First-principles data

Compound	Space group	System	Functional	Remark	Density of states within about 0.2 eV of the Fermi level [states/eV per atom]
Ti3NbC2N2	R3m	(11-20) surface, 4.6 Å film	r2SCAN+rVV10	-	0.438
TiNbO$_4$	-	slab model of the (110) surface, ~7 Å slab cut parallel to {100} of the tetragonal parent structure, with Se occupying the outermost O sites	DFT-PBEsol	-	0.439
ordered Ga$_{0.5}$Al$_{0.5}$As	P$\bar{3}$m1, No. 164	(11$\bar{2}$0) face, thickness t = 9.4 Å	DFT (LDA)	doubtful: the cell's symmetry or starting geometry may have kept it from a lower structure	0.398
TiPd$_2$Sn	-	slab model of the (100) surface, ~8 Å slab cut parallel to {110} of the tetragonal parent structure, with Pt occupying the outermost Pd sites	DFT-HSE06	-	0.654
Hf$_2$GaN	P6$_3$/mmc, No. 194	(10$\bar{1}$0) face, thickness t = 8.3 Å	rev-vdW-DF2	-	0.530
Zr4GaSnC2	P-6m2	(11-20) surface, 5.0 Å film	DFT-r2SCAN	doubtful	0.689
CaScTaIr$_2$	I$\bar{4}$m2, No. 119	(100) face, thickness t = 8.7 Å	DFT-r2SCAN	-	0.816
SrIr$_2$Ge$_2$	I4/mmm, No. 139	(100) face, thickness t = 6.3 Å	DFT-r2SCAN	doubtful	0.475
La$_2$Ni$_2$Ga	Cmmm, No. 65	(110) face, thickness t = 11.3 Å	DFT-HSE06	-	0.504
Hf$_5$CN$_4$	C2/m, No. 12	(100) face, thickness t = 18.5 Å	optB88-vdW	-	0.286
Ba$_2$MgAu	R3m, No. 160	(11$\bar{2}$0) face, thickness t = 19.0 Å	DFT-r2SCAN	-	0.912
TaMo2	P4/mmm	(110) surface, 9.0 Å film	r2SCAN+SOC	doubtful	0.698